Simulation summary

Calculations on the Mg_Ru + C_i defect complex in Ru [P6$_3$/mmc] (96-site cell, d$_{pair}$ = 2.11 Å, 4 host neighbors in common, CN(C–Ru) = 5) with DFT-r2SCAN yield a shortest C-Ru distance of 1.95 Å.